Simulation summary

[r²SCAN+U] monoclinic Bi3CuO6 [P2/c, no. 13]: formation energy from the elements = -1.15 eV/atom
[r²SCAN+U] trigonal HgMnO6Te [P312, no. 149]: formation energy from the elements = -1.27 eV/atom
[DFT (r2SCAN)] triclinic Br2Cl7H4K11O24Pt4S8 [P1, no. 1], no spin: formation energy from the elements = -1.53 eV/atom
[r²SCAN+rVV10] trigonal LGSe [P3m1, no. 156]: formation energy from the elements = -0.93 eV/atom
[DFT (r2SCAN)] LiMgHf2HgB7 [P-3m1]: formation energy from the elements = -0.62 eV/atom
[r²SCANh] triclinic AlCO21V5Zn5 [P1, no. 1]: formation energy from the elements = -2.18 eV/atom
[DFT (r2SCAN)] hexagonal Bi3La5Ni [P-62m, no. 189]: formation energy from the elements = -0.91 eV/atom
[DFT (r2SCAN)] monoclinic AlBCuLiS4 [Pc, no. 7]: formation energy from the elements = -0.93 eV/atom
[DFT (PBEsol)] ScMgZrNb2Al5 [R-3m]: formation energy from the elements = -0.34 eV/atom
[DFT (r2SCAN)] FeCo8 [P-31m]: formation energy from the elements = 0.00 eV/atom
[DFT (r2SCAN)] trigonal Au2C3Ta6 [P-3m1, no. 164]: formation energy from the elements = -0.54 eV/atom
[DFT (r2SCAN)] hexagonal CsIrSi11Th4 [P-6m2, no. 187]: formation energy from the elements = -0.44 eV/atom